Simulation summary

reaction Ni(dmap)2(g) + Al(CH3CH(CH2)CH3)3(g) → NiAl(s) + 2 CH3N(CH3)CH2C(CH3)O(g) + 3 CH3C(CH2)CH3(g) + 5/2 H2(g), dmap: 1-dimethylamino-2-propoxide | rev-vdW-DF2 (remark: this method missed its lab check, putting depositions too far uphill) | electronic energy of reaction: 1.79 eV | Gibbs reaction energy at 200 °C, all gases at 1 bar each: -3.32 eV | Gibbs reaction energy at 300 °C, all gases at 1 bar each: -4.23 eV | Gibbs reaction energy at 400 °C, all gases at 1 bar each: -5.14 eV
reaction Ti(CH3)2Cp2(g) + 5 Al(CH3)3(g) + 17/2 H2(g) → Al3Ti(s) + 2 AlCp(g) + 17 CH4(g) | optB88-vdW//rev-vdW-DF2 (remark: this method missed its lab check, putting depositions too far uphill) | electronic energy of reaction: -8.83 eV | Gibbs reaction energy at 200 °C, all gases at 1 bar each: -8.97 eV | Gibbs reaction energy at 300 °C, all gases at 1 bar each: -9.27 eV | Gibbs reaction energy at 400 °C, all gases at 1 bar each: -9.50 eV
the reaction 5 Mo(C6H6)2(g) + 3/2 Si2H6(g) → Mo5Si3(s) + 10 C6H6(g) + 9/2 H2(g) | rev-vdW-DF2 (remark: this method missed its lab check, putting depositions too far uphill) | electronic energy of reaction: -11.18 eV | Gibbs reaction energy at 200 °C, all gases at 1 bar each: -16.50 eV | Gibbs reaction energy at 300 °C, all gases at 1 bar each: -17.57 eV | Gibbs reaction energy at 400 °C, all gases at 1 bar each: -18.64 eV
the reaction Mo(CO)6(g) + 3 H2O(g) → Mo(s) + 3 CO2(g) + 3 CO(g) + 3 H2(g) | rev-vdW-DF2 (remark: this method missed its lab check, putting depositions too far uphill) | electronic energy of reaction: 2.77 eV | Gibbs reaction energy at 200 °C, all gases at 1 bar each: -0.75 eV | Gibbs reaction energy at 300 °C, all gases at 1 bar each: -1.35 eV | Gibbs reaction energy at 400 °C, all gases at 1 bar each: -1.94 eV